Calculated properties

crystalline Ti3WC4 on amorphous ZrO2 with 2 O/nm² between them by r2SCAN with HSE06 band edges (remark: a learned potential made the glass; doubtful) → hole barrier height 2.957 eV
V5Si3(110) on top of Mg2Sn(110) by r2SCAN+rVV10 (remark: this method failed a lab check: work of separation) → work per unit area to separate the interface into two free surfaces 2.26 J m-2
Si3Ge(112) [diamond structure (110)] on top of MgTiO3(01-12) by r2SCAN+rVV10 → work per unit area to separate the interface into two free surfaces 1.31 J m-2, shortest interfacial contact distance 1.69 Å, potential step due to the interface dipole 1.67 eV
P-3m1 PtSe2(0001) on R-3m Sb2Te3(0001) by r2SCAN+rVV10 → shortest interfacial contact distance 3.51 Å, potential step due to the interface dipole 0.24 eV
SiGe(100) covered by TiRh3 by r2SCAN → interfacial energy -0.49 J m-2
film of TiN(100) on Rh2S3(100) by r2SCAN+rVV10 with HSE06 band edges (remark: this method failed a lab check: a barrier's change between two metals on one substrate) → electron barrier height 0.49 eV, hole barrier height 0.66 eV
SnTi on amorphous HfSiO4 by r2SCAN with HSE06 band edges (remark: a learned potential made the glass; doubtful) → hole barrier height 4.639 eV
AgYTe2(101) on top of PbS(111) by r2SCAN+rVV10 → work per unit area to separate the interface into two free surfaces 0.37 J m-2, shortest interfacial contact distance 3.32 Å, potential step due to the interface dipole 0.56 eV
Pmn21 Cu2CdSiSe4(010) on P63mc CdS(10-10) by r2SCAN+rVV10 with HSE06 band edges → valence band offset Ev(film) − Ev(substrate) 0.75 eV, conduction band offset Ec(film) − Ec(substrate) 0.13 eV
Si(100) covered by Nb5Si3, with interfacial Ti by r2SCAN with HSE06 band edges (remark: this method failed its lab check) → electron barrier height 0.39 eV, hole barrier height 0.73 eV
4H-SiC with an amorphous Al0.5Mg0.5O1.07N0.12 overlayer by r2SCAN with hybrid band edges (remark: a learned potential made the glass) → valence band offset (barrier for holes) 1.885 eV
Ta(110) on MgAl2O4(001) (spinel structure) by r2SCAN+rVV10 (remark: this method failed a lab check: a work of adhesion's change between two substrates) → reversible work per unit area to separate the interface into two free surfaces 0.96 J m-2, min(W_sep, 2γ_metal) 0.96 J m-2, equilibrium wetting angle θeq 132 °
Sc2C(0001) on top of InP(110) by r2SCAN+rVV10 (remark: this method failed a lab check: work of separation) → work per unit area to separate the interface into two free surfaces 2.48 J m-2
Li(110) on SiC(11−20) (4H structure) by r2SCAN+rVV10 with HSE06 band edges → electron barrier height 1.55 eV
R-3m CaGa2As2(10-14) on R-3m YOF(0001) by r2SCAN+rVV10 → work per unit area to separate the interface into two free surfaces 0.48 J m-2, shortest interfacial contact distance 2.35 Å, potential step due to the interface dipole 0.60 eV
Ti5Al2C3(0001) on top of Cr(111) by r2SCAN+rVV10 → work per unit area to separate the interface into two free surfaces 4.41 J m-2, shortest interfacial contact distance 2.49 Å, work function difference (film minus the substrate) 0.63 eV
InGaAs2 with an amorphous Ga2Zr2O7 overlayer by r2SCAN (remark: a learned potential made the glass; this method failed its lab check) → density of the insulating layer 4.960 g/cm³, insulator's high-frequency relative permittivity ε∞ 3.834
Lu(0001) on top of CaZn2As2(0001) by r2SCAN+rVV10 (remark: this method failed a lab check: work of separation) → work per unit area to separate the interface into two free surfaces 2.26 J m-2
Ca(111)/diamond-type C(001) interface by r2SCAN+rVV10 with HSE06 band edges → electron barrier height 4.38 eV
Nb(110)/corundum-type Al2O3(0001) interface by r2SCAN+rVV10 (remark: this method failed a lab check: a work of adhesion's change between two substrates) → reversible work per unit area to separate the interface into two free surfaces 1.74 J m-2, min(W_sep, 2γ_metal) 1.74 J m-2, equilibrium wetting angle θeq 107 °
cubic ZnS(100) covered by ZnGeP2(100), coincidence cell 2 by r2SCAN+rVV10 (remark: not checked against measurements) → valence band offset Ev(film) − Ev(substrate) 0.62 eV, conduction band offset Ec(film) − Ec(substrate) -0.68 eV
CrSi2(10-10) on top of CuInTe2(110) by r2SCAN+rVV10 → work per unit area to separate the interface into two free surfaces 1.76 J m-2, shortest interfacial contact distance 2.37 Å, potential step due to the interface dipole -0.69 eV
N_O at the Pt(110)/β-Ga2O3(100) interface, areal density 1.89 × 10¹⁴ cm⁻² by r2SCAN (remark: a nearly equal site gives another shift; an idealized interface; this method failed its lab check on Si and Ge) → E_bulk − E_interface for a substitutional dopant on the O site of β-Ga2O3, with E_interface taken at the main interface site 1.64 eV, E_rel vs. main interface site, impurity substituting for oxygen in the sixth monolayer of β-Ga2O3 1.73 eV, E(O site, 5th atomic layer of β-Ga2O3) − E(main interface site) 1.48 eV, substitutional site energy on the O site in the first atomic layer of β-Ga2O3, relative to the main interface site 0.00 eV
crystalline HfNb/amorphous HfO2 gate stack, with 4.5 interfacial O atoms per nm² by r2SCAN (remark: a learned potential made the glass) → metal work function after separation from the dielectric 4.262 eV, unrelaxed Wad 3.323 J m-2